We ran r2SCAN+U on Mo1 O4 Sr2 (Cmce) and found that its density is 5.49 g/cm³ and its energy above the lowest-energy combination of other phases is -6 meV per atom.